Computed values

r2SCAN gives interstitial N in β-Si3N4 in P63/m (charge 0, C1 but nearly Cs symmetry) a length of the defect's N-N bond of 1.316 Å and a total spin moment m_spin of 1 Bohr magnetons.

transition-state theory on optB88-vdW//r2SCAN+rVV10 predicts that the reaction Ru(dmbd)(CO)3 → Ru(dmbd)(CO)2* + CO* (Ru(dmbd)(CO)3 = tricarbonyl(2,3-dimethylbutadiene)ruthenium) on bare C54 TiSi2(001) surface (1.57 nm² cell, gas at 10 Pa) (remark: r2SCAN+rVV10 missed its lab check on sticking probabilities; other bonds change too; the product can fall back, so it assumes a further step that takes 1 s; the slab has a lower form) has a log10(net TOF / s⁻¹) at 150 °C, without competing reactions of 0.4, a log10(net TOF / s⁻¹) at 250 °C, without competing reactions of 0.1, a log10(net TOF / s⁻¹) at 350 °C, without competing reactions of 0.0 and a log10(net TOF / s⁻¹) at 450 °C, without competing reactions of -0.2.